crystal; symmetry; functional; lowest optical phonon at the zone centre (negative if imaginary) [cm⁻¹]
ZrIrAuIn; F-43m, no. 216; GGA-PBEsol; 51.11